Calculated properties

With r2SCAN, we obtain for Na2(BH4)Br (R3m) a calculated VBM–CBM gap of 5.74 eV. Calculations on LaRhGe (Pnma) with the RPA on formation and cohesion (on r²SCAN's orbitals) yield a formation energy from exact exchange plus RPA correlation (EXX+RPA) of -0.865 eV per atom. With r2SCAN, we obtain for Sr5CaO6 (C2/m) a cell volume per atom of 16.6 Å³ per atom. Calculations on Ba3Te4O11 (P-1) with r²SCAN+rVV10 yield a total magnetic moment per atom of 0.00 Bohr magnetons per atom. With r2SCAN, we obtain for the (3-1-21) MgTe6O13 surface (R-3) a specific surface energy of 0.39 J m-2. Calculations on Hg2Zn2TeS3 (C2) with r²SCAN+rVV10 yield a formation enthalpy of -0.50 eV per atom. With r2SCAN, we obtain for Ta6Co16Si7 (Fm-3m) (remark: the magnetic order is undecided) a highest magnetic moment on any atom of 1.11 μB, a spontaneous magnetization of 0.00 T, a Fermi-level spin polarization magnitude of 0.00 % and an E(lowest non-FM order) − E(FM) of -9 meV per magnetic atom. With r2SCAN, we obtain for the (121) surface of Cu2SiSeS2 (Imm2) (remark: may be polar) a specific surface energy of 0.47 J m-2.